Task: estimate the r2SCAN result for CsCaWReO₈ [P3m1, #156].
Answer: calculated least direct gap 3.50 eV